{"compound": "Cu2GaNi3", "space_group": "Cmmm, no. 65", "method": "PET-OMat-S (machine-learned potential)", "heat of formation [eV per atom]": -0.2}